Calculated properties

Crystal, Symmetry, Case, Method, Theoretical electronic band gap [eV], lab value
cubic Mg₃HgSe₄, #215, -, DD-r2SCANH with spin-orbit coupling, 2.76, -
tetragonal LiZn₂GaS₄, #121, -, hybrid DFT (HSE06), 3.75, -
half-Heusler TiPtSn, #216, start: r²SCAN, GW (G0W0@r2SCAN), 0.99, -
CuAlGeS4, I-4, -, DFT (r2SCAN), 2.06, -
monoclinic CA2, #15, -, DD-RSH-CAM, 8.29, -
tetragonal calcium dioxide, #139, -, hybrid DFT (HSE06), 5.01, -
tetragonal Na₂MgGeTe₄, #121, -, TASK, 1.15, -
SnWO4, Pnna, -, QSGW, 2.99, "band gap 1.7 eV (α (orthorhombic), indirect, approximate)"
Mg2Ga2Se2S3, P1, -, hybrid DFT (HSE06), 3.33, -
Cd3Te2S, Imm2, -, hybrid DFT (HSE06), 1.42, -
Pd7Ge, Fm-3m, -, DFT (r2SCAN), 0.00, -
monoclinic YCrO₄F, #12, -, hybrid DFT (HSE06), 3.78, -
rhombohedral KYTe₂, #166, -, hybrid DFT (HSE06), 1.97, -
tetragonal GaSiO₃, #88, -, DFT (r2SCAN), 4.08, -
rhombohedral Ag₂GeTeO₆, #146, -, DFT (r2SCAN), 0.84, -
orthorhombic magnesium chromate(VI), #63, -, HSE06+D3, 3.95, -